{"formula": "TiCo4Al3", "sg": "I4/mmm", "xc": "PBEsol", "calculated energy gap [eV]": 0.00}